First-principles data

Calculations on rhombohedral Al5 As1 P2 Sb2 in R3m with PET-OMAD-S (machine-learned potential) yield a lowest q = 0 optical phonon frequency ν_opt (minus sign if imaginary) of 39.79 1/cm.